Computed values

Task: estimate the r2SCAN result for TbMoO₄F (P2₁/c, #14).
Answer: distance to the next valence band 0.02 eV

Task: estimate the r2SCAN+rVV10 result for C10H16B2N2O2 (C2/c).
Answer: distance to the next valence band 0.00 eV

Q: What does r2SCAN+rVV10 give for Ba₂ZnBiP (P2₁/m, #11)?
A: The distance to the next valence band is 0.49 eV.

Task: estimate the r2SCAN result for La₃AsO₇ (Cmcm, #63).
Answer: distance to the next valence band 0.04 eV